DFT results

Fe₂Co (Fmmm)
functional: DFT (PBEsol)
magnetization M: 2.28 μ_B/atom

NiCoO₄, 2D sheet
functional: DFT (PBE)
magnetization M: 0.17 μ_B/atom

Al₂Hg₂Li (P4/nmm)
functional: DFT (PBEsol)
formation energy: -0.03 eV atom⁻¹

HgZn3Te4 (P3m1), +1.5% biaxial strain in the (11-20) plane
functional: DFT (PBEsol)
volume: 30.1 Å³ per atom